Compound & Space group & Case & Method & Remark & Result \\
\hline
Ca4ZnO5 & C2/m & - & DFT-r2SCAN & - & volume 12.9 Å³/atom \\
TeO3 & R-3c & - & derived from HSE06, and from the study of self-trapping (r²SCAN, with the carrier's self-interaction removed), with any spin-orbit correction & - & calculated band gap, with any spin-orbit shift, less the depth of the self-trapped hole's level 1.56 eV \\
orthorhombic AuSc$_2$ & #62 & (001)-oriented surface & DFT-PBEsol & - & work function 3.12 eV \\
tetragonal BeCu$_2$Se$_4$Si & #82 & - & DFT-r2SCAN & - & electronic permittivity by r2SCAN 7.95 \\
rhombohedral Cd$_5$S$_4$Te & #160 & - & r²SCAN+rVV10 & - & volume 26.8 Å³/atom \\
HfP2S6 & Fdd2 & - & DFT-HSE06 & - & calculated least direct gap 3.40 eV; calculated band gap with spin-orbit coupling 3.31 eV; density 2.79 g/cm³; energy above competing phases -32 meV/atom \\
hexagonal BiPt$_2$Sb & #187 & (11$\bar{2}$0)-oriented surface & r²SCAN+rVV10 & - & work function 4.56 eV \\
cubic B$_6$Ca$_4$O$_{13}$ & #217 & - & DFT-HSE06 & - & formation energy -2.78 eV/atom \\
monoclinic FeSb$_2$Se$_4$ & #12 & - & r²SCAN+rVV10 & - & bulk modulus 31 GPa \\
tetragonal CuIn$_5$Te$_8$ & #111 & - & r²SCAN+rVV10 & - & formation energy -0.40 eV/atom \\
Gd2Sn2O7 & Fd-3m & (331) surface & DFT-r2SCAN & may be polar & surface energy 1.55 J/m2 \\
orthorhombic K$_2$SnTe$_3$ & #64 & - & r²SCAN+rVV10 & - & density 4.49 g/cm³; energy above competing phases -18 meV/atom; cohesive energy 2.98 eV/atom \\